crystal, system, method, remark, result
a-Si4O5N2, "one CO molecule, closest guest–host pair C···O at 2.39 Å, in one cell's bottleneck, bounded by a ring of 6 Si, 1 N and 5 O and centred 1.98 Å from the nearest atom of the glass without the guest", r²SCAN+rVV10, "not checked against measurements; a learned potential made the glass; for the intact gas, which may also react with the glass; a lower site may be missing", "E_TS − E_min for diffusion (TS: highest point of the easiest path through the glass, min: lowest-energy site) 1.83 eV"
Si44N62H26 supercell representing amorphous SiN:H with 20 at% H, "one NO molecule, passing through the bottleneck of one cell (ring of 9 Si and 9 N), centred 1.69 Å from the nearest atom of the undeformed glass, tightest contact O to H at 1.93 Å", r²SCAN on r²SCAN+rVV10 geometries, "not checked against measurements; the glass is a bond-switching model; the search can miss sites where the gas takes an electron or reacts; for the intact gas, which may also react with the glass; a lower site may be missing", "E_TS − E_min for diffusion (TS: highest point of the easiest path through the glass, min: lowest-energy site) 1.00 eV"
hydrogenated amorphous silicon carbon nitride (SiCN:H) with 21 at.% H (model composition Si46N32C26H28), one HCl molecule, r²SCAN on r²SCAN+rVV10 geometries, "not checked against measurements; the glass is a bond-switching model; for the intact gas, which may also react with the glass; may be too low, as a cell with no path isn't counted; in some cells counted from a lower form of the glass", "barrier to diffusion (highest point of the easiest path through the glass, relative to the lowest site, median from one cell) 1.48 eV"
a-SiBCN containing 8 at.% H (Si28B24N54C8H10 cell), one CO molecule, r²SCAN+rVV10, "not checked against measurements; the glass is a bond-switching model; for the intact gas, which may also react with the glass; may be too low, as a cell with no path isn't counted; in some cells counted from a lower form of the glass", "median migration energy E_m of 4 model cells (deepest site to the peak of the lowest-barrier path across the glass) 1.49 eV; E_diff incl. ZPE (top of easiest path through the glass vs. lowest site, median of 4 cells) 1.50 eV"
a-HfAl2O5, one H2O molecule, PBE0-D3(BJ) on r²SCAN+rVV10 geometries, "not checked against measurements; a learned potential made the glass; for the intact gas, which may also react with the glass; may be too low, as a cell with no path isn't counted; in some cells counted from a lower form of the glass, or the gas reacts beyond the saddle", median migration energy E_m of 2 model cells (deepest site to the peak of the lowest-barrier path across the glass) 2.46 eV
amorphous sp²-BN, "one Ne atom, at the migration bottleneck of one model cell, inside a ring containing 6 B and 6 N, centre 1.88 Å from the nearest atom of the guest-free glass, minimum guest–host distance 2.17 Å (Ne–B)", PBE0-D3(BJ) on r²SCAN+rVV10 geometries, not checked against measurements; the glass is a bond-switching model; counted from a lower form of the glass, "E_TS − E_min for diffusion (TS: highest point of the easiest path through the glass, min: lowest-energy site) 3.19 eV"
a-AlN, one Ne atom, r²SCAN+rVV10, not checked against measurements; a learned potential made the glass; in some cells counted from a lower form of the glass, "median migration energy E_m of 5 model cells (deepest site to the peak of the lowest-barrier path across the glass) 2.78 eV; E_diff incl. ZPE (top of easiest path through the glass vs. lowest site, median of 5 cells) 2.80 eV"
amorphous Al2SiO5, one He atom, r²SCAN on r²SCAN+rVV10 geometries, not checked against measurements; a learned potential made the glass; in some cells counted from a lower form of the glass, median migration energy E_m of 5 model cells (deepest site to the peak of the lowest-barrier path across the glass) 0.89 eV